Calculated properties

amorphous oxide with a metal composition of In:Ga:Zn = 2:1:1, Zn atom (bonded to 5 O; to 4 O without the defect; 2.77 Å from the defect) at interstitial H (charge +1; as a hydroxyl; nearest metals Ga at 2.5 Å, In at 2.6 Å, In at 2.6 Å, Zn at 2.8 Å and In at 2.9 Å) by HSE06 on r²SCAN geometries (remark: such values missed their lab check; a learned potential made the glass) → C_Q (e²qQ/h) of ⁶⁷Zn -28.8 MHz
the reaction Me-amd* → CH3NC(CH2)NCH3* + H* on Ru(10-11), Me-amd: N,N'-dimethylacetamidinate by RPBE//rev-vdW-DF2 → activation energy (E$_a$) relative to the adsorbed reactant state 0.82 eV
CHCHCCHO on Cu(111) by optB88-vdW//rev-vdW-DF2 (remark: the same calculation in rev-vdW-DF2 missed its lab check) → ΔE$_f$ (vs. CH$_4$(g), H$_2$O(g), H$_2$(g)) 5.96 eV
zinc-blende ZnSe (space group F-43m, No. 216), zinc-site cobalt by r²SCAN with HSE06 band edges (remark: this method missed its lab check on levels) → ZPL (h⁺ capture at q = -1) 2.22 eV, lattice reorganization energy λ (h⁺ capture, initial q = -1) 0.22 eV, average phonon energy ⟨ħω⟩ for hole trapping at a defect of charge -1 21 meV, lower-bound Huang-Rhys factor for capture of a hole by the defect with charge -1 10.2, classical barrier ΔE$_b$ for non-radiative hole capture in the -1 charge state 4.69 eV, PL band width W(300 K) for hole capture by the -1 state 0.26 eV